First-principles data

| Compound | Space group | Case | Functional | Remark | Result |
|---|---|---|---|---|---|
| YCo2Ge2 | I4/mmm | -1.5% biaxial strain in the (001) plane | r²SCAN | - | electronic density of states near the Fermi level (within about 0.2 eV) 0.420 states/eV per atom; strain energy 5.412 meV/atom; average in-plane stress (tensile positive) -3.966 GPa |
| HfTaSi2 | P4/mmm | - | HSE | - | electronic density of states near the Fermi level (within about 0.2 eV) 0.512 states/eV per atom; mean carrier speed at the Fermi energy 5.560 10⁵ m/s |
| SbGaN2 | R3m | - | r²SCAN | doubtful: it relaxed to a cell whose proportions differ from the given one's by over 8% | electronic density of states near the Fermi level (within about 0.2 eV) 0.571 states/eV per atom |
| VCrNi8 | P4/m | (001) biaxial strain, ε = +2.4% | HSE | - | electronic density of states near the Fermi level (within about 0.2 eV) 0.492 states/eV per atom; strain energy 6.005 meV/atom; average in-plane stress (tensile positive) 3.838 GPa |
| Mn6N | P-31m | - | LDA | - | electronic density of states near the Fermi level (within about 0.2 eV) 1.036 states/eV per atom |
| La3Zn2Ge | P4/mmm | - | GGA-PBEsol | - | electronic density of states near the Fermi level (within about 0.2 eV) 0.954 states/eV per atom; direction-averaged ωp 3.888 eV; basal-plane Drude plasma energy ħω_p 4.102 eV; Drude ħω_p (c-axis component) 3.418 eV; product of resistivity and electron mean free path, averaged over directions 13.87 10⁻¹⁶ Ω m²; (ρλ)_ab 12.32 10⁻¹⁶ Ω m² |
| CaPdGeSi2 | I4mm | - | AM05 | - | electronic density of states near the Fermi level (within about 0.2 eV) 0.297 states/eV per atom |
| La3RuZn2 | P4/mmm | (001) biaxial strain, ε = -0.8% | r²SCAN | - | electronic density of states near the Fermi level (within about 0.2 eV) 0.966 states/eV per atom; strain energy 0.699 meV/atom; average in-plane stress (tensile positive) -0.583 GPa |
| Mg2ZrLi | P4/mmm | - | r²SCAN | - | electronic density of states near the Fermi level (within about 0.2 eV) 0.745 states/eV per atom; mean carrier speed at the Fermi energy 4.352 10⁵ m/s; direction-averaged ωp 4.585 eV; basal-plane Drude plasma energy ħω_p 5.043 eV; Drude ħω_p (c-axis component) 3.495 eV; product of resistivity and electron mean free path, averaged over directions 11.80 10⁻¹⁶ Ω m² |
| RuRhAl2 | Fm-3m | same cell size and shape as RuNiAl2 | r²SCAN | - | electronic density of states near the Fermi level (within about 0.2 eV) 0.241 states/eV per atom; mean carrier speed at the Fermi energy 9.410 10⁵ m/s; direction-averaged ωp 6.762 eV; product of resistivity and electron mean free path, averaged over directions 10.50 10⁻¹⁶ Ω m² |
| Co5Al4Ge | P4/mmm | - | r²SCAN | - | electronic density of states near the Fermi level (within about 0.2 eV) 0.338 states/eV per atom; spin polarization near the Fermi level 32.90 %; maximum site-projected spin moment 0.756 μB |
| In4AsP3 | Pm-3m | +1% uniaxial strain along [110] | GGA-PBEsol | - | electronic density of states near the Fermi level (within about 0.2 eV) 0.572 states/eV per atom; strain energy 0.456 meV/atom; uniaxial stress σ (positive in tension) 0.733 GPa |
| Zr3IrCoNiAl3 | P-6 | - | WC | - | electronic density of states near the Fermi level (within about 0.2 eV) 0.522 states/eV per atom |
| ordered ScSb0.2As0.8 | Immm | - | GGA-PBEsol | - | electronic density of states near the Fermi level (within about 0.2 eV) 0.165 states/eV per atom; arithmetic mean of the Voigt and Reuss shear moduli 51.36 GPa; isotropic Young's modulus in the Voigt–Reuss–Hill (VRH) scheme 128.9 GPa; ν_VRH 0.254; polycrystalline longitudinal elastic wave velocity vl 5.487 km/s; polycrystalline shear wave velocity 3.149 km/s |
| Hf2ScN | P63/mmc | - | r²SCAN | - | electronic density of states near the Fermi level (within about 0.2 eV) 0.814 states/eV per atom |
| RbBaAgVSe4 | I-4 | - | vdW-DF-cx | - | electronic density of states near the Fermi level (within about 0.2 eV) 0.453 states/eV per atom; spin polarization near the Fermi level 99.96 %; maximum site-projected spin moment 1.031 μB |